Simulation summary

Calculations on B on N's site next to Mg on B's site in h-BN in P63/mmc (at the measured lattice, charge 0, spin 1/2, about C1 symmetry, nucleus: B with 2 B at 1.60 to 1.61 Å, part of the defect and with the most spin) with HSE06 yield an e²qQ/h for ¹¹B of -5.83 MHz, an asymmetry parameter η of 0.72, a spin density integrated over the atom's Voronoi cell of 0.544 electrons, a s-orbital spin population in the atom's PAW sphere of 0.040 electrons and an atomic p spin population ρ_p (PAW sphere) of 0.250 electrons. Calculations on the boron-boron pair (B(Al)–B(Al)) in wurtzite AlN (charge -1, spin 1/2, about C1 symmetry, nucleus: B with 4 N at 1.52 to 1.72 Å, part of the defect, 3.79 Å from the atom with the most spin) with HSE06 (remark: this charge is never the stable one) yield an e²qQ/h for ¹¹B of -1.38 MHz, an asymmetry parameter η of 0.19 and a spin density integrated over the atom's Voronoi cell of 0.000 electrons.